Compound, Symmetry, System, Method, Result
ScRh3B, Pm-3m, "neutral Rh vacancy, Rh-rich", DFT (r2SCAN), defect formation energy (no ionic relaxation) 2.20 eV; change in total magnetic moment 0.0 μB
Nb4 O15 Sr5, "P-3c1, No. 165", "neutral Nb vacancy, Wyckoff position 4c at (0, 0, 0.09), Nb-rich limit", DFT (r2SCAN), defect formation energy (no ionic relaxation) 18.85 eV; change in total magnetic moment 1 μB
ordered NiGe0.5Si0.5, "Pmn21, No. 31", "neutral Ni vacancy, 2a site (0, 0.23, 0), Ni-rich conditions", DFT (r2SCAN), defect formation energy (no ionic relaxation) 1.87 eV; change in total magnetic moment 0.0 μB
gamma-SrRh2As2, -, "neutral Rh vacancy, under rhodium-rich conditions", DFT (r2SCAN), defect formation energy (no ionic relaxation) 1.40 eV; change in total magnetic moment 0.0 μB
O7 Sn2 Sr3, "Cmcm, No. 63", "neutral Sr vacancy, Wyckoff site 8g, x = 0.19, y = 0.24, z = 0.25, strontium-rich environment", DFT (r2SCAN), defect formation energy (no ionic relaxation) 10.41 eV; change in total magnetic moment 2 μB
Al1 N1 O2 Zn2, "Cmc21, No. 36", "neutral O vacancy, under oxygen-rich conditions", DFT (r2SCAN), defect formation energy (no ionic relaxation) 5.53 eV; change in total magnetic moment 0.0 μB
In2 Mg5, "Ibam, No. 72", "neutral Mg vacancy, 4a site (0, 0, 0.25), Mg-rich conditions", DFT (r2SCAN), defect formation energy (no ionic relaxation) 0.78 eV
rutile (TiO2), -, "neutral O vacancy, under oxygen-rich conditions", DFT (r2SCAN), defect formation energy (no ionic relaxation) 6.22 eV
Ni7 Pt1 Si8, "P-1, No. 2", "neutral Pt vacancy, under platinum-rich conditions", DFT (r2SCAN), defect formation energy (no ionic relaxation) 3.27 eV; change in total magnetic moment 0.0 μB
La3Rh7Zn2, R-3m, "neutral Zn vacancy, Zn-rich", DFT (r2SCAN), defect formation energy (no ionic relaxation) 2.05 eV; change in total magnetic moment 0.0 μB
M'-LuTaO4, P2/c, "neutral Lu vacancy, Lu-rich", DFT (r2SCAN), defect formation energy (no ionic relaxation) 16.85 eV; change in total magnetic moment 1 μB
Bi4 O12 Si3, "I-43d, No. 220", "neutral Bi vacancy, under bismuth-rich conditions", DFT (r2SCAN), defect formation energy (no ionic relaxation) 9.59 eV; change in total magnetic moment 3 μB